Relaxed structures from a DFT study of Co substituting for Al at the coincidence interface of Al3Sc(111) with Ru(0001)

They can include metastable forms and reference structures, such as a clean host or a free molecule. Learned potentials proposed many of the starting structures, and made any amorphous part.

A periodic cell (Al53CoRu52Sc18, net moment 1.6 μB), relaxed in r2SCAN with the first 25 atoms held:
124
Lattice="8.6688 5.0049 0 -8.6688 5.0049 0 0 0 22.5399" pbc="T T T"
Ru -1.45 5.388 18.533
Ru 0.716 7.213 18.533
Ru -1.947 8.177 18.533
Ru -0.723 2.644 18.589
Ru -3.371 3.463 18.593
Ru 3.981 3.914 18.589
Ru -5.94 4.21 18.589
Ru 1.167 4.574 18.629
Ru 6.015 5.798 18.593
Ru -3.961 6.318 18.629
Ru 3.344 6.512 18.593
Ru 0.113 9.886 18.629
Ru 1.996 1.921 18.665
Al 3.461 2.65 20.705
Al -2.259 2.723 20.696
Al 0.632 2.825 20.705
Al 4.818 5.204 20.696
Al -6.774 5.293 20.705
Al 3.428 7.845 20.696
Al -0.73 5.262 20.84
Al -2.417 7.616 20.84
Al 0.465 7.9 20.84
Sc -3.724 5.145 20.895
Sc 7.648 5.263 20.895
Sc 2.064 5.365 20.895
Al 0.553 1.095 0.648
Al 2.004 3.586 0.648
Al -5.233 6.093 0.647
Al -3.773 3.574 0.678
Sc -0.878 3.577 0.668
Sc 4.866 3.59 0.661
Al -2.316 6.086 0.684
Al 0.552 6.12 0.684
Al 3.46 6.113 0.675
Al 6.312 6.102 0.676
Al -0.911 8.585 0.685
Sc 2.007 8.617 0.665
Al -0.888 1.929 3.037
Sc 1.996 1.926 3.024
Al -5.227 4.432 3.036
Al 0.554 4.429 3.049
Al 3.451 4.426 3.039
Al 6.327 4.425 3.046
Al -3.782 6.933 3.036
Sc -0.889 6.929 3.048
Sc 4.891 6.935 3.035
Al 0.554 9.429 3.044
Al -2.32 4.429 3.059
Al 1.998 6.944 3.055
Al -2.327 2.782 5.409
Al 0.551 2.778 5.411
Al 3.443 2.768 5.41
Al -6.678 5.251 5.399
Sc -3.782 5.271 5.411
Sc 2.014 5.263 5.405
Al 4.893 5.269 5.41
Sc 7.777 5.269 5.417
Al -2.352 7.781 5.386
Al 3.441 7.766 5.405
Al -0.848 5.306 5.489
Al 0.551 7.722 5.463
Al -2.293 6.109 7.744
Al -0.844 8.533 7.745
Al 0.529 1.11 7.775
Al -3.814 3.6 7.772
Sc -0.915 3.634 7.785
Sc 4.932 3.603 7.766
Al 1.98 3.709 7.802
Al -5.214 6.079 7.766
Co 0.59 6.079 7.819
Al 3.399 6.073 7.779
Al 6.352 6.123 7.772
Sc 1.985 8.579 7.763
Sc 2.009 1.922 10.072
Al 1.969 6.679 10.103
Sc -0.877 6.904 10.056
Sc 4.894 6.927 10.108
Al -0.855 2.219 10.247
Al -5.48 4.299 10.231
Al 3.68 4.269 10.23
Al 0.607 4.439 10.205
Al 6.574 4.535 10.181
Al -2.572 4.572 10.195
Al -3.782 6.934 10.239
Al 0.554 9.442 10.244
Ru -1.17 1.041 12.334
Ru 3.537 2.359 12.334
Ru 0.842 3.037 12.324
Ru -4.336 4.616 12.339
Ru 2.811 5.092 12.33
Ru -7.06 5.369 12.333
Ru 0.239 5.803 12.313
Ru -2.431 6.497 12.322
Ru 2.268 7.736 12.341
Ru -0.497 8.463 12.32
Ru -1.77 3.768 12.371
Ru 5.48 4.247 12.365
Ru 4.884 6.921 12.552
Ru 1.993 1.918 14.442
Ru -0.661 2.637 14.441
Ru 3.948 3.862 14.44
Ru -5.97 4.252 14.437
Ru 1.297 4.584 14.431
Ru -8.634 4.986 14.431
Ru -1.33 5.369 14.413
Ru -4.018 6.191 14.432
Ru 0.671 7.321 14.407
Ru -2.023 8.078 14.414
Ru -3.318 3.482 14.485
Ru 6.008 5.734 14.484
Ru 3.291 6.544 14.481
Ru -1.071 1.109 16.52
Ru 3.532 2.328 16.521
Ru 0.873 3.047 16.521
Ru -1.772 3.831 16.515
Ru 5.534 4.229 16.517
Ru -4.44 4.673 16.521
Ru 2.825 4.982 16.519
Ru -7.087 5.389 16.521
Ru 0.195 5.754 16.47
Ru -2.455 6.57 16.471
Ru 4.883 6.923 16.515
Ru 2.223 7.711 16.515
Ru -0.422 8.453 16.47

A periodic cell (Al53CoRu52Sc18, net moment 1.5 μB), relaxed in r2SCAN with the first 25 atoms held:
124
Lattice="8.6688 5.0049 0 -8.6688 5.0049 0 0 0 22.5399" pbc="T T T"
Ru -1.45 5.388 18.533
Ru 0.716 7.213 18.533
Ru -1.947 8.177 18.533
Ru -0.723 2.644 18.589
Ru -3.371 3.463 18.593
Ru 3.981 3.914 18.589
Ru -5.94 4.21 18.589
Ru 1.167 4.574 18.629
Ru 6.015 5.798 18.593
Ru -3.961 6.318 18.629
Ru 3.344 6.512 18.593
Ru 0.113 9.886 18.629
Ru 1.996 1.921 18.665
Al 3.461 2.65 20.705
Al -2.259 2.723 20.696
Al 0.632 2.825 20.705
Al 4.818 5.204 20.696
Al -6.774 5.293 20.705
Al 3.428 7.845 20.696
Al -0.73 5.262 20.84
Al -2.417 7.616 20.84
Al 0.465 7.9 20.84
Sc -3.724 5.145 20.895
Sc 7.648 5.263 20.895
Sc 2.064 5.365 20.895
Al 0.55 1.078 0.648
Al 1.999 3.569 0.643
Al -5.236 6.077 0.649
Al -3.778 3.554 0.673
Sc -0.884 3.555 0.664
Sc 4.861 3.573 0.661
Al -2.316 6.069 0.682
Al 0.552 6.101 0.686
Al 3.455 6.093 0.68
Al 6.308 6.082 0.679
Al -0.913 8.567 0.681
Sc 2.008 8.6 0.664
Al -0.9 1.905 3.044
Sc 1.992 1.896 3.022
Al -5.235 4.397 3.046
Al 0.554 4.401 3.03
Al 3.442 4.399 3.038
Al 6.319 4.397 3.046
Al -3.787 6.907 3.032
Sc -0.892 6.904 3.039
Sc 4.882 6.906 3.041
Al 0.546 9.409 3.032
Al -2.331 4.393 3.051
Al 2.001 6.917 3.057
Al 0.536 2.73 5.396
Al 3.442 2.719 5.412
Al -6.676 5.216 5.409
Sc -3.787 5.233 5.395
Al -0.9 5.216 5.392
Sc 2.001 5.224 5.412
Al 4.885 5.214 5.397
Sc 7.766 5.234 5.414
Al -2.352 7.736 5.398
Al 0.57 7.734 5.391
Al -2.387 2.742 5.467
Al 3.498 7.74 5.5
Al 0.517 1.061 7.774
Co -3.823 3.536 7.797
Sc 4.921 3.546 7.777
Sc -0.9 3.59 7.757
Al 2.029 3.573 7.776
Al -5.17 5.918 7.811
Al -2.413 5.982 7.76
Al 0.557 6.032 7.756
Al 3.489 6.085 7.758
Al 6.282 6.16 7.758
Sc 1.951 8.514 7.776
Al -0.904 8.59 7.759
Sc -0.933 6.869 10.048
Sc 1.983 1.877 10.077
Al -2.633 4.459 10.075
Sc 4.85 6.849 10.117
Al -0.893 2.169 10.219
Al -5.44 4.25 10.175
Al 3.647 4.209 10.237
Al 0.525 4.383 10.247
Al 6.573 4.506 10.188
Al 1.946 6.632 10.2
Al 0.577 9.375 10.249
Al -3.821 6.849 10.265
Ru -1.171 1.049 12.338
Ru 3.529 2.369 12.347
Ru 0.841 3.033 12.338
Ru -1.762 3.799 12.325
Ru -4.343 4.648 12.31
Ru 2.829 5.102 12.336
Ru -7.064 5.372 12.333
Ru 0.25 5.817 12.315
Ru -2.423 6.518 12.333
Ru -0.505 8.463 12.32
Ru 5.47 4.268 12.369
Ru 2.286 7.755 12.362
Ru 4.887 6.938 12.552
Ru -0.674 2.65 14.431
Ru 3.949 3.869 14.449
Ru -5.962 4.268 14.438
Ru 1.302 4.593 14.43
Ru -8.634 4.992 14.427
Ru -1.328 5.372 14.409
Ru -4.016 6.196 14.436
Ru 0.673 7.33 14.412
Ru -2.025 8.088 14.415
Ru 1.992 1.923 14.451
Ru -3.312 3.506 14.472
Ru 6.008 5.742 14.487
Ru 3.295 6.55 14.485
Ru -1.07 1.116 16.519
Ru 3.533 2.333 16.524
Ru 0.868 3.053 16.52
Ru -1.774 3.838 16.514
Ru 5.533 4.234 16.519
Ru -4.437 4.677 16.521
Ru 2.825 4.986 16.523
Ru -7.088 5.392 16.522
Ru 0.195 5.758 16.469
Ru -2.453 6.572 16.471
Ru 4.887 6.935 16.512
Ru 2.225 7.717 16.516
Ru -0.423 8.459 16.471

A periodic cell (Al53CoRu52Sc18, net moment 1.4 μB), relaxed in r2SCAN with the first 25 atoms held:
124
Lattice="8.6688 5.0049 0 -8.6688 5.0049 0 0 0 22.5399" pbc="T T T"
Ru -1.45 5.388 18.533
Ru 0.716 7.213 18.533
Ru -1.947 8.177 18.533
Ru -0.723 2.644 18.589
Ru -3.371 3.463 18.593
Ru 3.981 3.914 18.589
Ru -5.94 4.21 18.589
Ru 1.167 4.574 18.629
Ru 6.015 5.798 18.593
Ru -3.961 6.318 18.629
Ru 3.344 6.512 18.593
Ru 0.113 9.886 18.629
Ru 1.996 1.921 18.665
Al 3.461 2.65 20.705
Al -2.259 2.723 20.696
Al 0.632 2.825 20.705
Al 4.818 5.204 20.696
Al -6.774 5.293 20.705
Al 3.428 7.845 20.696
Al -0.73 5.262 20.84
Al -2.417 7.616 20.84
Al 0.465 7.9 20.84
Sc -3.724 5.145 20.895
Sc 7.648 5.263 20.895
Sc 2.064 5.365 20.895
Al 0.54 1.072 0.644
Al 1.987 3.564 0.641
Al -5.248 6.068 0.644
Al -3.791 3.547 0.667
Sc -0.895 3.549 0.659
Sc 4.849 3.565 0.66
Al -2.33 6.061 0.681
Al 0.538 6.094 0.682
Al 3.444 6.088 0.677
Al 6.296 6.073 0.674
Al -0.928 8.559 0.679
Sc 1.992 8.593 0.66
Al -0.915 1.888 3.035
Sc 1.973 1.886 3.012
Al -5.257 4.388 3.032
Al -2.354 4.384 3.041
Al 0.531 4.386 3.03
Al 3.422 4.387 3.035
Al 6.296 4.381 3.046
Al -3.809 6.892 3.033
Sc -0.919 6.889 3.037
Al 1.975 6.902 3.046
Sc 4.865 6.893 3.031
Al 0.526 9.394 3.03
Al -2.378 2.708 5.41
Al 0.524 2.708 5.396
Al 3.417 2.709 5.4
Al -6.71 5.201 5.393
Sc -3.826 5.205 5.402
Al -0.933 5.203 5.397
Sc 1.969 5.208 5.409
Al 4.86 5.199 5.401
Sc 7.742 5.207 5.412
Al -2.379 7.709 5.404
Al 0.531 7.712 5.392
Al 3.419 7.705 5.412
Sc -0.931 3.558 7.748
Al 0.483 1.031 7.776
Al 1.992 3.544 7.78
Sc 4.896 3.513 7.785
Al -3.825 3.568 7.846
Al -5.29 6.013 7.758
Al -2.437 5.966 7.811
Al 0.523 6.012 7.761
Al 3.426 6.001 7.768
Al 6.31 6.053 7.769
Al -0.921 8.534 7.769
Sc 1.943 8.496 7.759
Co -2.526 4.35 10.024
Sc 1.934 1.855 10.092
Sc -0.987 6.802 10.081
Sc 4.829 6.816 10.119
Al -0.996 2.19 10.205
Al -5.427 4.224 10.202
Al 0.418 4.358 10.244
Al 6.595 4.489 10.215
Al 1.928 6.57 10.213
Al 3.745 4.08 10.317
Al -3.851 6.506 10.251
Al 0.595 9.311 10.257
Ru -1.157 1.062 12.335
Ru 3.546 2.35 12.333
Ru 0.849 3.046 12.339
Ru -1.75 3.843 12.299
Ru -4.327 4.647 12.333
Ru 2.852 5.102 12.339
Ru -7.062 5.364 12.339
Ru 0.269 5.811 12.319
Ru -0.507 8.468 12.326
Ru 5.491 4.277 12.396
Ru -2.432 6.546 12.353
Ru 2.29 7.75 12.353
Ru 4.902 6.949 12.546
Ru 2.001 1.928 14.443
Ru -0.669 2.659 14.429
Ru 3.954 3.865 14.449
Ru -5.962 4.264 14.441
Ru 1.314 4.592 14.429
Ru -8.631 4.996 14.431
Ru -1.325 5.379 14.407
Ru -4.01 6.198 14.441
Ru 0.68 7.333 14.414
Ru -2.015 8.099 14.433
Ru -3.298 3.509 14.473
Ru 6.014 5.757 14.488
Ru 3.306 6.554 14.481
Ru -1.067 1.121 16.519
Ru 3.535 2.333 16.524
Ru 0.872 3.054 16.518
Ru -1.768 3.841 16.513
Ru 5.533 4.241 16.52
Ru -4.435 4.676 16.521
Ru 2.83 4.987 16.521
Ru -7.086 5.395 16.521
Ru 0.2 5.759 16.468
Ru -2.451 6.575 16.476
Ru 4.891 6.939 16.513
Ru 2.229 7.715 16.515
Ru -0.415 8.461 16.475

A periodic cell (Al53CoRu52Sc18, net moment 1.5 μB), relaxed in r2SCAN with the first 25 atoms held:
124
Lattice="8.6688 5.0049 0 -8.6688 5.0049 0 0 0 22.5399" pbc="T T T"
Ru -1.45 5.388 18.533
Ru 0.716 7.213 18.533
Ru -1.947 8.177 18.533
Ru -0.723 2.644 18.589
Ru -3.371 3.463 18.593
Ru 3.981 3.914 18.589
Ru -5.94 4.21 18.589
Ru 1.167 4.574 18.629
Ru 6.015 5.798 18.593
Ru -3.961 6.318 18.629
Ru 3.344 6.512 18.593
Ru 0.113 9.886 18.629
Ru 1.996 1.921 18.665
Al 3.461 2.65 20.705
Al -2.259 2.723 20.696
Al 0.632 2.825 20.705
Al 4.818 5.204 20.696
Al -6.774 5.293 20.705
Al 3.428 7.845 20.696
Al -0.73 5.262 20.84
Al -2.417 7.616 20.84
Al 0.465 7.9 20.84
Sc -3.724 5.145 20.895
Sc 7.648 5.263 20.895
Sc 2.064 5.365 20.895
Al 0.554 1.092 0.647
Al 2.002 3.582 0.647
Al -5.234 6.089 0.65
Al -3.775 3.564 0.673
Sc -0.879 3.57 0.661
Sc 4.864 3.584 0.666
Al -2.315 6.08 0.683
Al 0.552 6.116 0.681
Al 3.455 6.104 0.677
Al 6.309 6.095 0.676
Al -0.912 8.581 0.685
Sc 2.007 8.615 0.665
Al -0.89 1.922 3.037
Sc 2.002 1.917 3.03
Al -5.235 4.42 3.043
Al -2.325 4.414 3.044
Al 0.556 4.418 3.035
Al 3.448 4.41 3.048
Al 6.326 4.419 3.046
Al -3.786 6.927 3.045
Sc -0.892 6.927 3.04
Al 1.999 6.931 3.044
Sc 4.885 6.921 3.034
Al 0.559 9.432 3.044
Al -2.342 2.76 5.412
Al 0.541 2.766 5.394
Sc -3.781 5.244 5.392
Al -0.902 5.25 5.401
Sc 2.001 5.246 5.411
Al 4.889 5.243 5.403
Sc 7.779 5.267 5.415
Al -2.346 7.764 5.404
Al 0.569 7.77 5.391
Al 3.442 7.753 5.409
Al 3.436 2.695 5.494
Al -6.64 5.279 5.472
Al 0.642 1.109 7.752
Al 2.061 3.539 7.761
Sc -0.915 3.633 7.768
Sc 4.947 3.616 7.78
Al -3.863 3.679 7.799
Co -5.234 6.07 7.771
Al -2.499 6.079 7.78
Al 0.573 6.051 7.752
Al 3.464 6.061 7.773
Al 6.373 6.136 7.775
Sc 1.972 8.536 7.766
Al -0.875 8.629 7.76
Sc -0.89 6.919 10.035
Sc 2.014 1.922 10.082
Al -5.425 4.364 10.142
Sc 4.902 6.933 10.108
Al -0.848 2.188 10.223
Al 3.698 4.259 10.242
Al 0.585 4.416 10.233
Al 6.583 4.538 10.2
Al -2.515 4.55 10.194
Al 1.993 6.672 10.185
Al -3.825 6.858 10.187
Al 0.58 9.422 10.246
Ru -1.167 1.048 12.339
Ru 3.548 2.357 12.325
Ru 0.835 3.033 12.336
Ru -4.342 4.621 12.315
Ru 2.814 5.096 12.332
Ru -7.058 5.37 12.336
Ru 0.236 5.813 12.309
Ru -2.431 6.504 12.302
Ru -0.503 8.461 12.316
Ru -1.768 3.759 12.38
Ru 5.48 4.259 12.376
Ru 2.281 7.753 12.362
Ru 4.882 6.925 12.555
Ru 1.998 1.922 14.443
Ru -0.662 2.637 14.448
Ru 3.947 3.862 14.443
Ru -5.965 4.263 14.44
Ru 1.298 4.588 14.429
Ru -8.636 4.986 14.43
Ru -1.333 5.373 14.408
Ru -4.014 6.191 14.426
Ru 0.673 7.324 14.41
Ru -2.024 8.077 14.411
Ru -3.32 3.488 14.486
Ru 6.011 5.736 14.487
Ru 3.288 6.546 14.482
Ru -1.07 1.109 16.523
Ru 3.535 2.328 16.52
Ru 0.873 3.05 16.523
Ru -1.774 3.834 16.516
Ru 5.534 4.229 16.517
Ru -4.438 4.677 16.522
Ru 2.824 4.983 16.521
Ru -7.088 5.39 16.521
Ru 0.194 5.755 16.469
Ru -2.456 6.57 16.47
Ru 4.883 6.926 16.514
Ru 2.224 7.714 16.516
Ru -0.423 8.454 16.469

A periodic cell (Al53CoRu52Sc18, net moment 1.7 μB), relaxed in r2SCAN with the first 25 atoms held:
124
Lattice="8.6688 5.0049 0 -8.6688 5.0049 0 0 0 22.5399" pbc="T T T"
Ru -1.45 5.388 18.533
Ru 0.716 7.213 18.533
Ru -1.947 8.177 18.533
Ru -0.723 2.644 18.589
Ru -3.371 3.463 18.593
Ru 3.981 3.914 18.589
Ru -5.94 4.21 18.589
Ru 1.167 4.574 18.629
Ru 6.015 5.798 18.593
Ru -3.961 6.318 18.629
Ru 3.344 6.512 18.593
Ru 0.113 9.886 18.629
Ru 1.996 1.921 18.665
Al 3.461 2.65 20.705
Al -2.259 2.723 20.696
Al 0.632 2.825 20.705
Al 4.818 5.204 20.696
Al -6.774 5.293 20.705
Al 3.428 7.845 20.696
Al -0.73 5.262 20.84
Al -2.417 7.616 20.84
Al 0.465 7.9 20.84
Sc -3.724 5.145 20.895
Sc 7.648 5.263 20.895
Sc 2.064 5.365 20.895
Al 0.518 1.091 0.646
Al 1.965 3.581 0.644
Al -5.269 6.085 0.644
Al -3.814 3.564 0.671
Sc -0.919 3.568 0.661
Sc 4.827 3.582 0.659
Al -2.353 6.078 0.682
Al 0.517 6.111 0.68
Al 3.421 6.106 0.678
Al 6.274 6.092 0.668
Al -0.95 8.576 0.679
Sc 1.969 8.611 0.661
Al -0.952 1.918 3.034
Sc 1.934 1.913 3.02
Al -5.296 4.415 3.038
Al -2.395 4.415 3.041
Al 0.494 4.416 3.032
Al 3.384 4.414 3.037
Al 6.26 4.41 3.041
Al -3.847 6.922 3.033
Sc -0.953 6.92 3.034
Al 1.938 6.931 3.046
Sc 4.829 6.919 3.03
Al 0.491 9.423 3.031
Al -2.433 2.747 5.404
Al 0.467 2.744 5.409
Al 3.36 2.747 5.401
Al -6.767 5.241 5.409
Sc -3.878 5.25 5.413
Al -0.983 5.242 5.389
Sc 1.915 5.243 5.414
Al 4.807 5.249 5.405
Sc 7.691 5.253 5.406
Al 3.35 7.747 5.404
Al -2.43 7.759 5.394
Al 0.481 7.756 5.396
Sc -1.033 3.622 7.746
Al 0.37 1.103 7.837
Al -3.935 3.586 7.771
Al 1.907 3.597 7.783
Sc 4.819 3.57 7.768
Al 3.357 6.046 7.767
Al -5.363 6.061 7.784
Al -2.473 6.082 7.773
Al 0.454 6.057 7.771
Al 6.257 6.128 7.801
Sc 1.865 8.54 7.786
Al -0.99 8.613 7.751
Co -1.059 2.06 10.032
Sc 1.853 1.951 10.123
Al 6.497 4.672 10.142
Sc 4.723 6.926 10.108
Sc -1.006 6.967 10.072
Al -2.621 4.472 10.169
Al 1.845 6.515 10.249
Al 0.403 9.563 10.248
Al 3.668 4.205 10.286
Al -5.611 4.308 10.26
Al 0.172 4.283 10.282
Al -3.9 6.794 10.254
Ru -1.096 1.084 12.293
Ru -1.718 3.77 12.35
Ru -4.323 4.621 12.306
Ru -7.055 5.365 12.347
Ru 0.266 5.809 12.31
Ru -2.427 6.509 12.327
Ru -0.474 8.463 12.332
Ru 3.545 2.37 12.352
Ru 0.872 3.064 12.364
Ru 5.525 4.245 12.356
Ru 2.855 5.101 12.374
Ru 2.317 7.732 12.361
Ru 4.932 6.931 12.535
Ru -0.648 2.634 14.442
Ru 3.981 3.869 14.448
Ru -5.947 4.254 14.444
Ru 1.318 4.594 14.44
Ru -8.631 4.987 14.436
Ru -1.318 5.374 14.413
Ru -4.004 6.187 14.434
Ru 0.693 7.321 14.413
Ru -2.004 8.08 14.413
Ru 2.007 1.921 14.452
Ru -3.302 3.497 14.47
Ru 6.043 5.734 14.472
Ru 3.323 6.555 14.487
Ru -1.063 1.111 16.522
Ru 3.543 2.33 16.522
Ru 0.881 3.051 16.525
Ru -1.767 3.835 16.511
Ru 5.55 4.236 16.517
Ru -4.428 4.673 16.521
Ru 2.84 4.987 16.521
Ru -7.08 5.386 16.521
Ru 0.203 5.756 16.473
Ru -2.446 6.571 16.472
Ru 4.903 6.929 16.509
Ru 2.235 7.713 16.517
Ru -0.414 8.454 16.473

A periodic cell (Al53CoRu52Sc18, net moment 1.3 μB), relaxed in r2SCAN with the first 25 atoms held:
124
Lattice="8.6688 5.0049 0 -8.6688 5.0049 0 0 0 22.5399" pbc="T T T"
Ru -1.45 5.388 18.533
Ru 0.716 7.213 18.533
Ru -1.947 8.177 18.533
Ru -0.723 2.644 18.589
Ru -3.371 3.463 18.593
Ru 3.981 3.914 18.589
Ru -5.94 4.21 18.589
Ru 1.167 4.574 18.629
Ru 6.015 5.798 18.593
Ru -3.961 6.318 18.629
Ru 3.344 6.512 18.593
Ru 0.113 9.886 18.629
Ru 1.996 1.921 18.665
Al 3.461 2.65 20.705
Al -2.259 2.723 20.696
Al 0.632 2.825 20.705
Al 4.818 5.204 20.696
Al -6.774 5.293 20.705
Al 3.428 7.845 20.696
Al -0.73 5.262 20.84
Al -2.417 7.616 20.84
Al 0.465 7.9 20.84
Sc -3.724 5.145 20.895
Sc 7.648 5.263 20.895
Sc 2.064 5.365 20.895
Al 0.55 1.099 0.646
Al 1.997 3.589 0.647
Al -5.237 6.095 0.648
Al -3.781 3.573 0.674
Sc -0.885 3.576 0.662
Sc 4.859 3.593 0.664
Al -2.322 6.087 0.683
Al 0.546 6.121 0.682
Al 3.451 6.114 0.675
Al 6.305 6.101 0.674
Al -0.918 8.586 0.683
Sc 2.001 8.62 0.661
Al -0.898 1.935 3.036
Sc 1.992 1.929 3.024
Al -5.24 4.432 3.038
Al -2.339 4.427 3.045
Al 0.543 4.43 3.038
Al 3.435 4.431 3.042
Al 6.315 4.43 3.047
Al -3.793 6.936 3.039
Sc -0.904 6.935 3.041
Al 1.988 6.947 3.047
Sc 4.877 6.935 3.032
Al 0.547 9.44 3.038
Al -2.351 2.775 5.404
Al 0.537 2.777 5.403
Al 3.433 2.764 5.423
Al -6.68 5.268 5.411
Sc -3.801 5.269 5.413
Al -0.916 5.263 5.398
Sc 1.979 5.269 5.417
Al 4.88 5.271 5.407
Sc 7.772 5.28 5.417
Al -2.354 7.777 5.409
Al 0.55 7.781 5.397
Al 3.424 7.771 5.406
Al 0.534 1.127 7.786
Al -3.83 3.599 7.77
Sc -0.937 3.644 7.765
Al 2 3.622 7.782
Sc 4.921 3.618 7.773
Al -2.428 6.117 7.829
Al 0.522 6.092 7.771
Al 3.434 6.072 7.78
Al 6.333 6.148 7.778
Al -0.889 8.644 7.768
Sc 1.966 8.573 7.773
Al -5.179 6.093 7.872
Sc 2 1.94 10.119
Co -3.8 6.943 10.071
Sc -0.955 6.947 10.085
Sc 4.849 6.955 10.114
Al -0.898 2.208 10.22
Al 6.548 4.56 10.181
Al -2.73 4.702 10.208
Al 1.944 6.669 10.197
Al 0.521 9.473 10.244
Al 3.76 4.176 10.275
Al -5.512 4.335 10.251
Al 0.523 4.426 10.253
Ru -1.156 1.046 12.33
Ru 3.596 2.329 12.321
Ru 0.835 3.037 12.339
Ru -1.767 3.78 12.318
Ru 2.824 5.086 12.319
Ru -7.058 5.358 12.342
Ru 0.249 5.814 12.324
Ru -2.485 6.525 12.32
Ru -0.484 8.463 12.33
Ru 5.498 4.213 12.366
Ru -4.35 4.624 12.354
Ru 2.291 7.732 12.377
Ru 4.894 6.918 12.552
Ru 2.003 1.918 14.435
Ru -0.677 2.646 14.435
Ru 3.943 3.852 14.433
Ru 1.306 4.587 14.429
Ru -8.633 4.989 14.435
Ru -1.335 5.37 14.399
Ru -4.014 6.192 14.447
Ru 0.678 7.323 14.419
Ru -2.013 8.07 14.418
Ru -3.306 3.484 14.478
Ru -5.969 4.252 14.451
Ru 6.015 5.734 14.481
Ru 3.301 6.532 14.485
Ru -1.071 1.113 16.519
Ru 3.533 2.33 16.523
Ru 0.872 3.049 16.516
Ru -1.772 3.836 16.515
Ru 5.532 4.229 16.513
Ru -4.436 4.669 16.523
Ru 2.828 4.977 16.522
Ru -7.087 5.392 16.523
Ru 0.194 5.752 16.469
Ru -2.45 6.566 16.474
Ru 4.888 6.924 16.514
Ru 2.228 7.707 16.518
Ru -0.42 8.455 16.474
